Simulation summary

At the r²SCAN level, Co<sub>2</sub>NiGa<sub>3</sub>(110) (P4/mmm) (7.9 Å thick) shows a net magnetic moment of 0.28 μB per atom.

According to HSE, the point defect Al<sub>Cu</sub><sup>0</sup> in PtNi<sub>2</sub>CuAl<sub>4</sub> (Pmmm) (supercell of 32 atoms) has a density of states within about 0.4 eV of the Fermi level of 0.218 states/eV per atom.

According to HSE, LaFe<sub>2</sub>Si (R3m) has a net magnetic moment of 1.02 μB per atom.

According to PET-OMat-S (machine-learned potential), a neutral Rh vacancy in Sr2Rh3Zn (R-3m) (24-atom cell, from the pure elements) has a formation energy of 1.01 eV.

At the GGA-PBEsol level, the point defect Ca<sub>Ba</sub> in BaAg<sub>2</sub>Sn<sub>2</sub> (I4/mmm) (1/5 substitution) shows a density of states within about 0.4 eV of the Fermi level of 0.374 states/eV per atom.

According to SevenNet-l3i5 (machine-learned potential), the point defect Ag<sub>Mg</sub> (site 2 of 3) in Mg<sub>5</sub>RhCu<sub>4</sub> (P4/mmm) (1/20 substitution) (remark: doubtful: it relaxed to a cell whose proportions differ from the given one's by over 8%) has a substitution energy of 0.42 eV.

According to HISS, Tl<sub>2</sub>Cu<sub>2</sub>SnSe<sub>4</sub>(110) (Fmm2) (8.0 Å thick) has a calculated smallest direct gap of 1.958 eV.

According to r²SCAN, the point defect V<sub>Sb</sub><sup>0</sup> (site 1 of 6) in Ga<sub>7</sub>PSb<sub>6</sub> (P1) (supercell of 28 atoms) has a mean outward shift of the defect site's first shell of neighbours of -0.246 Å and a largest shift of a host atom of 0.774 Å.